DFT results

Crystal	Space group	Theory	Result
K2Fe2O(C2O4)2Cl2·4H2O	Fdd2	r2SCAN+U+rVV10	potassium electric field gradient (V_zz) 1.56 ×10²¹ V/m²; K-site field-gradient asymmetry parameter 0.95; absolute value of the nuclear quadrupole coupling constant of potassium 2.28 MHz; highest K NQR frequency 1.30 MHz; iron electric field gradient (V_zz) -8.15 ×10²¹ V/m²; Fe-site field-gradient asymmetry parameter 0.30
La2CoPd3Ge4	P4mm	DFT (r2SCAN)	cobalt electric field gradient (V_zz) -1.35 ×10²¹ V/m²; Co-site field-gradient asymmetry parameter 0.00; absolute value of the nuclear quadrupole coupling constant of cobalt 13.7 MHz; highest Co NQR frequency 2.93 MHz